[mBEEF] (010)-oriented Ga6P5Sb surface in No. 8, 11.7 Å film (remark: doubtful: it includes the strain energy of another functional's geometry): surface energy = 0.85 J m⁻²
[HSE06] ZnSbTe2Cl in No. 12: average distance from Zn to its 6 nearest neighbors = 2.755 Å
[WC] NiAs-type titanium monosulfide: electronic density of states near the Fermi level (within about 0.4 eV) = 0.628 states/eV per atom
[vdW-DF3-opt1] (100)-oriented HfPd2Si2 surface in No. 139, 7.8 Å film: E_vac − E_F = 4.88 eV